Task: estimate the HSE06 result for Al$_{4}$In$_{2}$AsPSb$_{4}$ [No. 8].
Answer: formation energy -0.28 eV per atom

Task: estimate the r2SCAN+D3(BJ) result for Sc$_{4}$GeO$_{8}$ [No. 12].
Answer: mean electronic relative permittivity 4.079 and long-wavelength refractive index (mean over directions) 2.020

Task: estimate the r2SCAN result for Al$_{3}$GaSb$_{3}$As [No. 25] (remark: without LO-TO splitting).
Answer: highest zone-center phonon 347 cm⁻¹

Q: What does HSE06 give for intermetallic MnFePtGa [No. 216]?
A: The density of states within about 0.2 eV of the Fermi level is 0.961 states/eV per atom, the spin polarisation near the Fermi level is -73.16 % and the largest spin moment on one atom is 4.099 μB.

Q: What does PBEsol give for Zn$_{2}$BaGeAs [No. 107] (remark: without LO-TO splitting)?
A: The highest zone-center phonon is 194 cm⁻¹.

Q: What does PBEsol give for Ti4AlSnC2 [P-6m2]?
A: The formation energy is -0.80 eV per atom.

Q: What does r2SCAN give for intermetallic V$_{3}$Cr$_{2}$W$_{7}$ [No. 71] ((100) plane strained biaxially by +1.2%)?
A: The density of states within about 0.4 eV of the Fermi level is 0.505 states/eV per atom, the energy relative to the unstrained cell is 5.641 meV/atom and the mean in-plane stress, positive in tension is 5.116 GPa.

Task: estimate the r2SCAN+D3(BJ)-ATM result for Rb2Ga2Br5Cl [P1].
Answer: mean electronic relative permittivity 2.809 and long-wavelength refractive index (mean over directions) 1.676

Q: What does r2SCAN+D3(BJ) give for ZrHfGe$_{2}$O$_{8}$ [No. 119]?
A: The static dielectric constant is 13.9.

Q: What does CHGNet 0.3.0 (machine-learned potential) give for wurtzite CdTe [P63mc] (+1% uniaxial strain along [0001], other dimensions held)?
A: The lowest optical phonon at the zone centre (negative if imaginary) is 18.05 cm⁻¹.

Task: estimate the HSE06 result for ordered In$_{0.875}$Al$_{0.125}$As [No. 160].
Answer: theoretical smallest direct gap 0.567 eV

Q: What does HSE06 give for Ba2SrZn3O6 [C2]?
A: The theoretical band gap is 3.91 eV.